Calculated properties

compound, system, theory, remark, binding energy to a neighbouring Ir vacancy (positive if they attract) [eV], barrier to hop into a neighbouring Ir vacancy [eV]
substitutional Zn on the Ir site in amorphous Ir45Ta55, arithmetic mean over sites, PBEsol on r²SCAN geometries, not checked against measurements; a learned potential made the glass; only 2 sites gave a value; sites were chosen for an easy hop of the host's atom, -0.15, 0.88